Calculated properties

| Formula | Space group | Functional | Result |
|---|---|---|---|
| Cs2HfCl5F | I4mm | r2SCAN+rVV10 | ΔEf -2.62 eV per atom |
| cubic CaThRh4 | F-43m, No. 216 | r²SCAN | ΔEf -0.68 eV per atom |
| tetragonal manganese gallate | I-4, No. 82 | r2SCAN+U | electron effective mass in the ab plane 0.37 m₀; electron effective mass along the c axis 0.34 m₀ |
| orthorhombic Sr2ZnSnO5 | Cmc2_1, No. 36 | r²SCAN | avg. Bader vol. (Sr) 16.0 Å3; avg. Bader vol. (Zn) 10.5 Å3; avg. Bader vol. (Sn) 10.6 Å3; avg. Bader vol. (O) 14.1 Å3 |
| orthorhombic RbNiScF6 | Imma, No. 74 | r2SCAN+U | ΔE to next VB (same spin) 0.08 eV |
| ScZr5Ni6 | Immm | r²SCAN | unscreened plasma frequency 3.33 eV; root-mean-square Fermi velocity 2.85 ×10⁵ m/s; bulk resistivity × electron mean free path 13.9 ×10⁻¹⁶ Ω m²; minimum plasma frequency 2.88 eV; plasma frequency along the direction where it is highest 3.82 eV; figure of merit ρλ along the optimal transport axis 10.8 ×10⁻¹⁶ Ω m² |
| rhombohedral NaLi2MnH6 | R3, No. 146 | r²SCAN | calculated Eg^dir 0.79 eV |
| orthorhombic Rb2LiTiF6 | Immm, No. 71 | HSE | calculated Eg^dir 3.24 eV |